## PH3 on unpassivated, bare Ru(10-10), intact molecule, surface coverage 1.09 nm^-2
r2SCAN+rVV10 results
remark: at best metastable, as a reacted form is lower in r2SCAN+rVV10
d_min(P_ads-Ru_surf): 2.27 angstrom
largest change in phosphorus-hydrogen bond length on adsorption: -0.004 angstrom